crystal & space group & case & method & result \\
\hline
trigonal Bi$_5$SbS$_4$Te$_5$ & P3m1 & - & SG4 & calculated minimum direct band gap 0.218 eV \\
WAs & P4/nmm & on the lattice of WSi & r2SCAN & mean nearest-neighbor separation 2.492 Å; mean distance d$_{avg}$ of the 14 nearest atoms from the As site 2.802 Å \\
Ta2Ni5Pd5 & Pmmm & -2% uniaxial strain along [010] & PBEsol & cell volume per atom 13.2 A^3/atom \\
Mn2Ir4InAl & P4/mmm & - & PBEsol+DMFT & calculated band gap 0.00 eV \\